Crystal; Symmetry; System; Functional; Formation energy [eV]
Ba3LaS4; P2/c; neutral S vacancy, S-rich; r2SCAN+rVV10; 5.39
Ni5O8; R-3m, no. 166; neutral Ni vacancy (V_Ni), Ni-rich growth conditions; r2SCAN+U; 4.91
γ-tantalum oxynitride; -; neutral N vacancy (V_N), N-rich growth conditions; r2SCAN meta-GGA; 3.69
KVN2; Pbca, no. 61; neutral N vacancy (Vac_N), N-rich growth conditions; r2SCAN meta-GGA; 2.50
Hf5BN4; I4/m; neutral N vacancy, N-rich; r2SCAN meta-GGA; 3.73
LiScSi2O6; C2/c, no. 15; neutral O vacancy (V_O), O-rich growth conditions; r2SCAN meta-GGA; 5.92
CaPtSi; P213; neutral Pt vacancy, Pt-rich; r2SCAN meta-GGA; 2.77
LaAuSb2; P4/nmm, no. 129; neutral La vacancy (V_La), La-rich growth conditions; r2SCAN meta-GGA; 4.89
BeGeN2; Pna21, no. 33; neutral N vacancy (V_N), N-rich growth conditions; r2SCAN meta-GGA; 3.72
Ba3Pt2Zn2As4; P-3m1, no. 164; neutral Ba vacancy (V_Ba), Ba-rich growth conditions; r2SCAN meta-GGA; 4.32
Sc2GaP; Cmcm, no. 63; neutral Ga vacancy (V_Ga), Ga-rich growth conditions; r2SCAN meta-GGA; 2.07
Mn2Pd3Sn; C2/m, no. 12; neutral Mn vacancy (V_Mn), Mn-rich growth conditions; r2SCAN meta-GGA; 0.94